{"compound": "trigonal Ge1 Si1", "space_group": "P3m1, trigonal", "system": "+0.75% [0001] uniaxial strain", "method": "GFN1-xTB (tight binding)", "average volume per atom [Å3/atom]": 23.2}
{"compound": "TaV2WCN3", "space_group": "P3m1", "method": "PBE", "average volume per atom [Å3/atom]": 9.8}
{"compound": "monoclinic Al2 Ga1 N4 Sc1", "space_group": "Cm, monoclinic", "system": "+0.8% (010) biaxial strain", "method": "MACE-MPA-0 (machine-learned potential)", "average volume per atom [Å3/atom]": 12.0}
{"compound": "CaNi2P2", "space_group": "I4/mmm", "method": "PBEsol", "average volume per atom [Å3/atom]": 13.8}